Task: estimate the r2SCAN result for La<sub>2</sub>MgSi<sub>2</sub> (space group No. 127).
Answer: resistivity times mean free path along worst axis 37.8 ×10⁻¹⁶ Ω m²

Task: estimate the r2SCAN result for Mg<sub>8</sub>RhAg<sub>2</sub> (space group No. 71).
Answer: states at the Fermi level 0.30 per eV per atom

Q: What does r2SCAN give for Ce<sub>3</sub>AuS<sub>6</sub> (space group No. 36)?
A: The electron mass (along a) is 11 m_e.

Q: What does r2SCAN give for MgPd<sub>7</sub>As<sub>2</sub> (space group No. 139)?
A: The elastic constant (C11) is 199 GPa, the elastic constant (C12) is 123 GPa, the elastic constant (C13) is 124 GPa, the elastic constant (C33) is 189 GPa, the elastic constant (C44) is 53.6 GPa and the elastic constant (C66) is 58.6 GPa.